Calculated properties

BaMn(AsO₄)₂ (C2/m, monoclinic)
functional: r2SCAN+U
bulk modulus: 66 GPa

Zn₅Te₄Se (P3m1, trigonal)
functional: r2SCAN+rVV10
bulk modulus: 54 GPa

AgCo₄InSe₈ (F4̄3m, cubic)
functional: DFT (r2SCAN)
bulk modulus: 89 GPa

Er₃Ni₂Ga₄ (P6̄, hexagonal)
functional: DFT (r2SCAN)
bulk modulus: 100 GPa

BaAu₁₀Pb (I4₁/amd, tetragonal)
functional: DFT (r2SCAN)
bulk modulus: 99 GPa

Li₃CuF₆ (R3̄, rhombohedral)
functional: DFT (r2SCAN)
bulk modulus: 60 GPa

CuInSiSe4 (I-4)
functional: DFT (r2SCAN)
bulk modulus: 39 GPa

Mg₂CdZn₂Te₅ (I4̄m2, tetragonal)
functional: r2SCAN+rVV10
bulk modulus: 44 GPa